When a complex of a Zn atom occupying a Ga lattice site and a Zn atom occupying a Ga lattice site in zinc blende GaP (space group F-43m) (charge -1, spin 1/2, about C2v symmetry, nucleus: P with 3 Ga at 2.34 to 2.36 Å and 1 Zn at 2.39 Å, 3.82 Å from the atom with the most spin, mean of 2 alike) is calculated with HSE06 (remark: probably depends on the cell's size; the isotropic part lacks core polarization), the weakest principal phosphorus-31 hyperfine coupling is 17.1 MHz, the ³¹P A-tensor principal component of second-largest magnitude is 18.4 MHz and the ³¹P HFC A_zz (principal value of largest magnitude) is 131 MHz.